We ran r2SCAN+D3(BJ) on C16 Cl8 N2 (P-1) (remark: without LO-TO splitting) and found that its highest optical phonon frequency at Γ is 2269 cm^-1. When TaNbAs2 (Imm2) is calculated with r2SCAN meta-GGA (remark: without LO-TO splitting), the highest optical phonon frequency at Γ is 266 cm^-1. We ran rVV10 on C10H18Br2N4S2Sn (P-1) (at 0.5 GPa) (remark: without LO-TO splitting) and found that its highest optical phonon frequency at Γ is 3308 cm^-1. We ran MACE-MPA-0 (machine-learned potential) on Co1 Fe3 Ni7 Pt1 (Pmmm) (remark: without LO-TO splitting) and found that its highest optical phonon frequency at Γ is 262 cm^-1. When Rh3 Tl4 (R-3m) is calculated with PET-OMat-S (machine-learned potential) (remark: without LO-TO splitting), the highest optical phonon frequency at Γ is 135 cm^-1. When Au1 V1 (P2<sub>1</sub>/m) is calculated with PET-OMat-S (machine-learned potential) (remark: without LO-TO splitting), the highest optical phonon frequency at Γ is 265 cm^-1. When BaCaGeS4 (P21/m) is calculated with PET-OMat-S (machine-learned potential) (remark: without LO-TO splitting), the highest optical phonon frequency at Γ is 411 cm^-1. We ran SevenNet-0 (machine-learned potential) on V2MoGe (Ama2) (remark: without LO-TO splitting) and found that its highest optical phonon frequency at Γ is 243 cm^-1. When F2 O6 P2 Zr1 (P-3m1) is calculated with SevenNet-0+D3(BJ) (machine-learned potential) (remark: without LO-TO splitting), the highest optical phonon frequency at Γ is 1086 cm^-1. We ran GGA-PBEsol on Ag1 Hf2 (Cmmm) (remark: without LO-TO splitting) and found that its highest optical phonon frequency at Γ is 149 cm^-1. We ran optPBE-vdW on Mg4 S1 Se1 Te2 (Aem2) (remark: without LO-TO splitting) and found that its highest optical phonon frequency at Γ is 316 cm^-1. When Ag3 Au3 In5 Pt1 (P3m1) is calculated with PET-OMat-S (machine-learned potential) (remark: without LO-TO splitting), the highest optical phonon frequency at Γ is 193 cm^-1. We ran rVV10 on C<sub>4</sub>H<sub>12</sub>Br<sub>4</sub>CuN<sub>2</sub> (C2/c) (at 3 GPa) (remark: without LO-TO splitting) and found that its highest optical phonon frequency at Γ is 3140 cm^-1. When Zr4PbC2Se (P-6m2) is calculated with MACE-MPA-0 (machine-learned potential) (remark: without LO-TO splitting), the highest optical phonon frequency at Γ is 454 cm^-1. We ran GGA-PBEsol on Ce1 Gd2 In3 (P4/mmm) (remark: without LO-TO splitting) and found that its highest optical phonon frequency at Γ is 138 cm^-1. When Mn3 Si1 Te4 (I-42m) is calculated with PET-OMat-S (machine-learned potential) (remark: not the ground state; without LO-TO splitting), the highest optical phonon frequency at Γ is 251 cm^-1.